optB88-vdW//rev-vdW-DF2 run on reaction MoOCl4(g) + 2 SiH4(g) → Mo(s) + 2 SiCl2(g) + 4 H2(g) + 1/2 O2(g) (remark: this method missed its lab check, putting depositions too far uphill) finished: electronic reaction energy = 3.04 eV, reaction free energy with each gas at 1 bar (200 °C) = 0.60 eV, reaction free energy with each gas at 1 bar (300 °C) = 0.14 eV, reaction free energy with each gas at 1 bar (400 °C) = -0.33 eV